DFT results

formula	symmetry	system	method	remark	principal ¹⁷O hyperfine value (smallest in size) [MHz]	principal ¹⁷O hyperfine value (middle in size) [MHz]	principal ¹⁷O hyperfine value (largest in size) [MHz]	core-polarization part of the isotropic ¹⁷O hyperfine coupling [MHz]
m-hafnium dioxide	-	phosphorus atom occupying a hafnium lattice site, charge 0, spin 1/2, about C1 symmetry, nucleus: O with 1 P at 1.57 Å and 2 Hf at 2.21 to 2.29 Å, 1.57 Å from the atom with the most spin	HSE06 hybrid DFT	this charge is never the stable one	-30.9	-32.4	-77.0	11.0
InGaZnO₄ (indium gallium zinc oxide)	P2/m, #10	defect pair of a magnesium atom occupying a zinc lattice site and a zinc vacancy defect, Ga and Zn ordered in rows, charge -1, spin 1/2, about C1 symmetry, nucleus: O with 1 Ga at 1.89 Å and 1 Zn at 1.99 Å, with the most spin	HSE06 hybrid DFT	this charge is never the stable one	78.6	79.8	-301	109
monoclinic zirconium oxide	P2₁/c, #14	nitrogen interstitial defect, charge +2, spin 1/2, about C1 symmetry, nucleus: O with 1 N at 1.35 Å and 3 Zr at 2.24 to 2.46 Å, 1.35 Å from the atom with the most spin	HSE06 hybrid DFT	-	8.29	10.7	-70.8	20.0
α-quartz silicon dioxide	P3₂21, #154	defect pair of a fluorine atom occupying an oxygen lattice site and a fluorine atom occupying an oxygen lattice site, charge -1, spin 1/2, about C1 symmetry, nucleus: O with 2 Si at 1.59 to 1.68 Å, 3.71 Å from the atom with the most spin	HSE06 hybrid DFT	this charge is never the stable one	-40.0	-41.1	-65.0	5.66
sapphire (aluminium oxide)	-	defect pair of an oxygen interstitial and an oxygen interstitial, charge +2, spin 1, about C1 symmetry, nucleus: O with 1 O at 1.38 Å and 2 Al at 1.84 to 1.85 Å, part of the defect, 2.07 Å from the atom with the most spin	HSE06 hybrid DFT	-	-17.1	-18.1	-74.7	16.5
HfZrO₄ (hafnium zirconate)	Pc, #7	defect pair of a carbon atom occupying an oxygen lattice site and a hydrogen interstitial defect, polar orthorhombic phase, Hf and Zr in alternate (001) planes, charge 0, spin 1/2, on the O site with 2 Hf and 1 Zr at a mean 2.11 Å, about C1 symmetry, nucleus: O with 2 Zr at 2.03 to 2.14 Å and 1 Hf at 2.18 Å, 2.76 Å from the atom with the most spin	HSE06 hybrid DFT	this charge is never the stable one	-6.29	-6.48	-26.1	5.26
rutile GeO2	P42/mnm	N on O's site, charge 0, spin 1/2, about C2v symmetry, nucleus: O with 3 Ge at 1.86 to 1.91 Å, 2.89 Å from the atom with the most spin, mean of 2 alike	HSE06 hybrid DFT	-	2.15	2.59	3.13	-0.42
ZnO (zinc(II) oxide)	-	cobalt atom occupying a zinc lattice site, charge +1, spin 2, about Cs symmetry, nucleus: O with 1 Co at 1.86 Å and 3 Zn at 2.02 to 2.06 Å, 1.86 Å from the atom with the most spin	HSE06 hybrid DFT	-	-9.17	-12.8	-21.6	7.11